Computed values

rVV10 predicts that ZrTaSnTe6 [Cm, No. 8] (remark: without LO-TO splitting) has a highest-frequency Γ mode without LO–TO splitting of 193 cm-1.
PET-OMAD-S (machine-learned potential) predicts that CaAg2Al [P6_3/mmc, No. 194] (remark: without LO-TO splitting) has a highest-frequency Γ mode without LO–TO splitting of 245 cm-1.